Compound, Symmetry, Case, Theory, Remark, Result
MgTaCu2, Pmmm, -, MS-B86bl, -, electronic density of states near the Fermi level (within about 0.2 eV) 0.585 states/eV per atom; average Fermi velocity 5.698 10⁵ m/s
Cu3Mg2Nb, P4/mmm, -, MACE-MPA-0 (machine-learned potential), -, enthalpy of formation -0.01 eV/atom
Ga2Ge3InLa3Y3, C2, +1.5% biaxial strain in the (001) plane, HISS, -, computed band gap E_g 0.00 eV
N5RuTa3V, P3m1, -, DFT (PBEsol), -, electronic density of states near the Fermi level (within about 0.2 eV) 0.393 states/eV per atom
CdIn4P4Se, R3m, -, WC, -, electron band mass 0.04 m₀
Ge2SSeSn2Te2, Pm, -, rVV10, without LO-TO splitting, maximum zone-center phonon frequency (no LO-TO splitting) 236 cm^-1
dhcp palladium, -, -, DFT (PBEsol), without LO-TO splitting, maximum zone-center phonon frequency (no LO-TO splitting) 231 cm^-1
AgCa10Cu, I4/mmm, +1.2% biaxial strain in the (110) plane, hybrid DFT (HSE06), -, volume per atom 38.0 A^3/atom
AlTa5, Cmmm, -, PET-OMat-S (machine-learned potential), -, Voigt–Reuss–Hill shear modulus 50.58 GPa; Young's modulus (Voigt–Reuss–Hill average) 138.3 GPa; VRH Poisson's ratio 0.367; longitudinal sound velocity v_l (polycrystalline) 4.085 km s⁻¹; polycrystalline transverse sound velocity 1.872 km s⁻¹; θ_D from the mean sound velocity 240.2 K
Co8NiRh, P4/m, -, SevenNet-0 (machine-learned potential), -, polycrystalline transverse sound velocity 2.560 km s⁻¹; θ_D from the mean sound velocity 383.3 K
AlIr2TiY, I-4m2, -, DFT (PBEsol), -, enthalpy of formation -0.84 eV/atom
Al2As7B3Ga2, I-4m2, -, r2SCAN0+SOC, -, computed band gap E_g 2.06 eV